Compound, Case, Theory, Remark, Initial-state ΔBE(In 1s) vs. the In mean in the defect-free film [eV], Initial-state chemical shift of the In 1s XPS binding energy from the same atom's defect-free value [eV]
amorphous InGaZnO4 (cooled at 270 K/ps), "In atom (bonded to 5 O; 3.31 Å from the defect) at an O vacancy (charge +2; the missing O was bonded to 1 In, 1 Ga and 1 Zn; nearest metals Zn at 2.0 Å, In at 2.3 Å, Ga at 2.5 Å, Zn at 3.1 Å and In at 3.3 Å)", r2SCAN meta-GGA, "not checked against measurements; a learned potential made the glass; without the cell's charged background, about 0.2 eV higher per unit of positive charge; with the core hole its sign may differ", 0.00, 0.04